Relaxed structures from a DFT study of Al(Me-amd)Cl adsorbed on Al/Ru-terminated RuAl(110)

They can include metastable forms and reference structures, such as a clean host or a free molecule. Learned potentials proposed many of the starting structures, and made any amorphous part.

A slab (Al33C4ClH9N2Ru32), relaxed in rev-vdW-DF2 with the first 32 atoms held:
81
Lattice="10.3674 0 0 -3.4558 9.7744 0 0 0 25" pbc="T T F"
Ru 0.864 1.222 6
Al 3.456 1.222 6
Ru 6.048 1.222 6
Al 8.639 1.222 6
Al 0 3.665 6
Ru 2.592 3.665 6
Al 5.184 3.665 6
Ru 7.776 3.665 6
Ru -0.864 6.109 6
Al 1.728 6.109 6
Ru 4.32 6.109 6
Al 6.912 6.109 6
Al -1.728 8.553 6
Ru 0.864 8.553 6
Al 3.456 8.553 6
Ru 6.048 8.553 6
Al 0 0 8.116
Ru 2.592 0 8.116
Al 5.184 0 8.116
Ru 7.776 0 8.116
Ru -0.864 2.444 8.116
Al 1.728 2.444 8.116
Ru 4.32 2.444 8.116
Al 6.912 2.444 8.116
Al -1.728 4.887 8.116
Ru 0.864 4.887 8.116
Al 3.456 4.887 8.116
Ru 6.048 4.887 8.116
Ru -2.592 7.331 8.116
Al 0 7.331 8.116
Ru 2.592 7.331 8.116
Al 5.184 7.331 8.116
Ru 0.877 1.217 10.211
Al 3.468 1.225 10.219
Ru 6.066 1.215 10.209
Al 8.654 1.243 10.217
Al -0.017 3.645 10.167
Ru 2.582 3.665 10.209
Al 5.178 3.653 10.2
Ru 7.766 3.676 10.207
Ru -0.863 6.104 10.219
Ru 4.32 6.105 10.211
Al 6.914 6.126 10.215
Al -1.734 8.548 10.205
Ru 0.863 8.546 10.217
Al 3.438 8.53 10.236
Ru 6.036 8.57 10.207
Al 1.742 6.133 10.264
Al -0.01 0.038 12.344
Al 5.169 0.015 12.31
Ru 7.788 0.014 12.284
Al 6.955 2.445 12.338
Ru -0.816 2.51 12.313
Ru 4.354 2.462 12.31
Ru 0.822 4.822 12.318
Al 3.416 4.893 12.297
Ru 6.023 4.872 12.28
Al 0.021 7.302 12.319
Al 5.207 7.326 12.304
Ru -2.592 7.368 12.31
Ru -0.867 9.746 12.296
Al 1.778 2.413 12.353
Al 8.59 4.92 12.356
Ru 2.63 7.378 12.49
Al 1.528 5.825 14.472
N 2.85 7.319 14.776
H 3.583 9.319 14.996
H 3.485 3.119 15.214
H 1.824 9.103 15.167
N 3.203 5.185 15.296
H 5.816 6.214 15.393
C 3.703 6.4 15.354
C 2.797 8.648 15.395
H 4.975 4.036 15.548
C 3.892 3.993 15.747
H 5.234 7.819 15.897
Cl 0.057 6.051 16.039
C 5.025 6.745 15.954
H 2.893 8.582 16.492
H 3.731 3.84 16.828
H 5.085 6.411 17.001

A slab (Al33C4ClH9N2Ru32), relaxed in rev-vdW-DF2 with the first 32 atoms held:
81
Lattice="10.3674 0 0 -3.4558 9.7744 0 0 0 25" pbc="T T F"
Ru 0.864 1.222 6
Al 3.456 1.222 6
Ru 6.048 1.222 6
Al 8.639 1.222 6
Al 0 3.665 6
Ru 2.592 3.665 6
Al 5.184 3.665 6
Ru 7.776 3.665 6
Ru -0.864 6.109 6
Al 1.728 6.109 6
Ru 4.32 6.109 6
Al 6.912 6.109 6
Al -1.728 8.553 6
Ru 0.864 8.553 6
Al 3.456 8.553 6
Ru 6.048 8.553 6
Al 0 0 8.116
Ru 2.592 0 8.116
Al 5.184 0 8.116
Ru 7.776 0 8.116
Ru -0.864 2.444 8.116
Al 1.728 2.444 8.116
Ru 4.32 2.444 8.116
Al 6.912 2.444 8.116
Al -1.728 4.887 8.116
Ru 0.864 4.887 8.116
Al 3.456 4.887 8.116
Ru 6.048 4.887 8.116
Ru -2.592 7.331 8.116
Al 0 7.331 8.116
Ru 2.592 7.331 8.116
Al 5.184 7.331 8.116
Ru 0.877 1.218 10.212
Al 3.468 1.226 10.22
Ru 6.066 1.215 10.209
Al 8.654 1.244 10.216
Al -0.018 3.645 10.166
Ru 2.581 3.666 10.209
Al 5.177 3.653 10.199
Ru 7.766 3.677 10.207
Ru -0.863 6.104 10.219
Ru 4.319 6.106 10.212
Al 6.913 6.126 10.215
Al -1.735 8.548 10.205
Ru 0.862 8.547 10.217
Al 3.438 8.531 10.234
Ru 6.035 8.571 10.208
Al 1.742 6.134 10.263
Al -0.011 0.039 12.344
Al 5.168 0.019 12.31
Ru 7.787 0.015 12.282
Al 6.955 2.445 12.338
Ru -0.817 2.51 12.314
Ru 4.354 2.464 12.311
Ru 0.823 4.823 12.317
Al 3.415 4.896 12.296
Ru 6.023 4.872 12.279
Al 0.019 7.3 12.319
Al 5.205 7.326 12.307
Ru -2.593 7.368 12.31
Ru -0.868 9.746 12.295
Al 1.778 2.414 12.355
Al 8.59 4.92 12.356
Ru 2.628 7.383 12.492
Al 1.522 5.794 14.482
N 2.782 7.329 14.777
H 3.45 9.344 15.056
H 3.599 3.163 15.197
H 1.692 9.078 15.152
N 3.229 5.214 15.301
C 3.681 6.446 15.349
C 2.669 8.646 15.412
H 5.042 4.136 15.577
H 5.792 6.23 15.573
H 5.214 7.91 15.722
C 3.958 4.046 15.75
C 4.978 6.866 15.957
Cl 0.057 5.952 16.063
H 2.722 8.563 16.511
H 3.78 3.873 16.825
H 4.949 6.738 17.052

A slab (Al33C4ClH9N2Ru32), relaxed in rev-vdW-DF2 with the first 32 atoms held:
81
Lattice="10.3674 0 0 -3.4558 9.7744 0 0 0 25" pbc="T T F"
Ru 0.864 1.222 6
Al 3.456 1.222 6
Ru 6.048 1.222 6
Al 8.639 1.222 6
Al 0 3.665 6
Ru 2.592 3.665 6
Al 5.184 3.665 6
Ru 7.776 3.665 6
Ru -0.864 6.109 6
Al 1.728 6.109 6
Ru 4.32 6.109 6
Al 6.912 6.109 6
Al -1.728 8.553 6
Ru 0.864 8.553 6
Al 3.456 8.553 6
Ru 6.048 8.553 6
Al 0 0 8.116
Ru 2.592 0 8.116
Al 5.184 0 8.116
Ru 7.776 0 8.116
Ru -0.864 2.444 8.116
Al 1.728 2.444 8.116
Ru 4.32 2.444 8.116
Al 6.912 2.444 8.116
Al -1.728 4.887 8.116
Ru 0.864 4.887 8.116
Al 3.456 4.887 8.116
Ru 6.048 4.887 8.116
Ru -2.592 7.331 8.116
Al 0 7.331 8.116
Ru 2.592 7.331 8.116
Al 5.184 7.331 8.116
Al 3.453 1.214 10.212
Ru 6.041 1.223 10.203
Al 8.63 1.218 10.213
Ru 0.855 1.253 10.229
Ru 2.592 3.659 10.224
Al 5.199 3.675 10.201
Ru 7.803 3.656 10.221
Ru -0.858 6.116 10.211
Al 1.72 6.094 10.198
Ru 4.324 6.112 10.192
Al 6.919 6.108 10.216
Ru 0.874 8.547 10.217
Ru 6.037 8.537 10.185
Al -1.732 8.552 10.216
Al 3.455 8.555 10.215
Al -0.003 3.674 10.296
Al 6.881 9.761 12.217
Ru 4.408 2.416 12.283
Al 6.939 2.447 12.319
Al -1.734 4.919 12.294
Al 3.512 4.885 12.277
Ru 6.059 4.891 12.3
Al -0.038 7.33 12.342
Ru 2.561 7.295 12.277
Al 5.159 7.328 12.339
Ru 7.753 7.335 12.331
Ru 4.297 9.758 12.291
Ru 2.558 0.012 12.362
Al 1.846 2.455 12.367
Ru 0.889 4.9 12.407
Al 1.712 9.735 12.36
Ru 9.444 2.456 12.523
N 1.239 3.468 14.004
Al 1.514 0.625 14.443
C -0.089 3.05 14.387
N -0.215 1.642 14.484
H 3.144 3.942 14.779
H 8.95 0.03 15.114
C 2.096 3.931 15.122
H 8.142 1.607 15.238
H -0.628 4.975 15.18
C 9.101 1.091 15.368
H 8.481 3.749 15.409
C -0.803 3.914 15.408
H 1.831 4.946 15.454
H 2.025 3.236 15.978
H 9.424 1.158 16.42
H -0.421 3.706 16.424
Cl 1.96 0.333 16.517

A slab (Al33C4ClH9N2Ru32), relaxed in rev-vdW-DF2 with the first 32 atoms held:
81
Lattice="10.3674 0 0 -3.4558 9.7744 0 0 0 25" pbc="T T F"
Ru 0.864 1.222 6
Al 3.456 1.222 6
Ru 6.048 1.222 6
Al 8.639 1.222 6
Al 0 3.665 6
Ru 2.592 3.665 6
Al 5.184 3.665 6
Ru 7.776 3.665 6
Ru -0.864 6.109 6
Al 1.728 6.109 6
Ru 4.32 6.109 6
Al 6.912 6.109 6
Al -1.728 8.553 6
Ru 0.864 8.553 6
Al 3.456 8.553 6
Ru 6.048 8.553 6
Al 0 0 8.116
Ru 2.592 0 8.116
Al 5.184 0 8.116
Ru 7.776 0 8.116
Ru -0.864 2.444 8.116
Al 1.728 2.444 8.116
Ru 4.32 2.444 8.116
Al 6.912 2.444 8.116
Al -1.728 4.887 8.116
Ru 0.864 4.887 8.116
Al 3.456 4.887 8.116
Ru 6.048 4.887 8.116
Ru -2.592 7.331 8.116
Al 0 7.331 8.116
Ru 2.592 7.331 8.116
Al 5.184 7.331 8.116
Ru 0.853 1.222 10.209
Al 3.449 1.209 10.2
Ru 6.038 1.233 10.207
Al 8.621 1.201 10.166
Ru 2.592 3.662 10.211
Al 5.186 3.683 10.215
Ru 7.777 3.66 10.219
Ru -0.865 6.103 10.218
Al 1.71 6.087 10.235
Ru 4.308 6.127 10.207
Al 6.905 6.104 10.205
Ru 0.882 8.545 10.209
Ru 6.061 8.548 10.211
Al -1.716 8.556 10.22
Al 3.47 8.575 10.217
Al 0.015 3.69 10.263
Ru 2.626 0.019 12.312
Al 5.227 0.001 12.338
Ru 7.823 0.066 12.314
Ru 4.296 2.428 12.279
Ru 9.463 2.379 12.316
Al 1.688 2.451 12.294
Al -1.707 4.857 12.32
Al 3.479 4.882 12.306
Ru 6.048 4.924 12.31
Al -0.014 7.347 12.311
Ru 2.604 7.345 12.283
Ru 7.772 7.302 12.296
Al 5.174 7.369 12.344
Al 6.864 2.476 12.356
Al -3.406 9.744 12.354
Ru 0.902 4.936 12.491
Al -0.199 3.359 14.477
N 1.092 4.87 14.776
H 1.803 6.874 15.035
H 1.87 0.696 15.129
H 0.042 6.64 15.165
N 1.498 2.744 15.289
C 1.973 3.968 15.344
C 1.015 6.191 15.409
H 3.288 1.648 15.632
H 4.076 3.697 15.588
C 2.197 1.557 15.735
H 3.542 5.394 15.708
C 3.276 4.36 15.957
Cl 8.709 3.54 16.061
H 1.087 6.112 16.507
H 1.952 1.344 16.79
H 3.237 4.252 17.053

A slab (Al33C4ClH9N2Ru32), relaxed in rev-vdW-DF2 with the first 32 atoms held:
81
Lattice="10.3674 0 0 -3.4558 9.7744 0 0 0 25" pbc="T T F"
Ru 0.864 1.222 6
Al 3.456 1.222 6
Ru 6.048 1.222 6
Al 8.639 1.222 6
Al 0 3.665 6
Ru 2.592 3.665 6
Al 5.184 3.665 6
Ru 7.776 3.665 6
Ru -0.864 6.109 6
Al 1.728 6.109 6
Ru 4.32 6.109 6
Al 6.912 6.109 6
Al -1.728 8.553 6
Ru 0.864 8.553 6
Al 3.456 8.553 6
Ru 6.048 8.553 6
Al 0 0 8.116
Ru 2.592 0 8.116
Al 5.184 0 8.116
Ru 7.776 0 8.116
Ru -0.864 2.444 8.116
Al 1.728 2.444 8.116
Ru 4.32 2.444 8.116
Al 6.912 2.444 8.116
Al -1.728 4.887 8.116
Ru 0.864 4.887 8.116
Al 3.456 4.887 8.116
Ru 6.048 4.887 8.116
Ru -2.592 7.331 8.116
Al 0 7.331 8.116
Ru 2.592 7.331 8.116
Al 5.184 7.331 8.116
Al -0.043 3.609 10.141
Ru 0.889 1.21 10.213
Al 3.469 1.248 10.213
Ru 6.079 1.205 10.201
Al 8.663 1.259 10.216
Al 5.164 3.632 10.184
Ru 7.748 3.689 10.213
Ru -0.849 6.096 10.205
Al 6.927 6.148 10.205
Al -1.744 8.536 10.207
Al 3.433 8.519 10.216
Ru 0.846 8.57 10.22
Ru 6.03 8.583 10.204
Ru 2.572 3.702 10.267
Ru 4.33 6.077 10.275
Al 1.772 6.177 10.252
Ru 0.801 4.818 12.213
Ru 6.083 4.824 12.24
Al -0.001 0.036 12.35
Al 5.191 0.025 12.315
Ru 4.378 2.442 12.298
Al 6.975 2.402 12.345
Ru -0.814 2.498 12.332
Al 0 7.287 12.303
Al 5.205 7.321 12.291
Ru -2.594 7.365 12.321
Ru -0.864 9.752 12.285
Ru 4.346 9.771 12.263
Al 1.782 2.412 12.376
Al 8.617 4.924 12.371
Al 3.448 4.879 12.488
Ru 2.609 7.413 12.552
N 3.469 5.303 14.43
Al 1.453 5.41 14.476
C 3.497 6.782 14.496
N 2.168 7.221 14.637
H 5.582 7.077 15.023
H 4.049 3.472 15.248
H 4.569 8.523 15.202
C 4.583 7.431 15.319
H 0.755 8.62 15.281
H 2.427 9.238 15.293
C 4.225 4.543 15.441
H 5.31 4.718 15.362
C 1.802 8.352 15.487
Cl 0.672 4.831 16.39
H 4.441 7.188 16.388
H 3.888 4.77 16.465
H 1.889 8.061 16.548
